Simulation summary

| Crystal | Symmetry | Method | Wavelength of the reflectance dip [nm] | dip reflectance [%] |
|---|---|---|---|---|
| YMgSi₂ | #141 | DFT-r2SCAN | 440 | 50 |